Computed values

When hydrogen interstitial (H_i) in a-InGaZnO4 quenched at a rate of 270 K/ps (168-atom supercell, sample 6, E_F at the CBM, referenced to ½H2) is calculated with DD-PBE0 (remark: a learned potential made the glass; not checked against measurements; includes a lasting rearrangement of the glass), the formation energy of the charge -1 defect at its most stable site as an OH group with two electrons trapped alongside is -0.84 eV.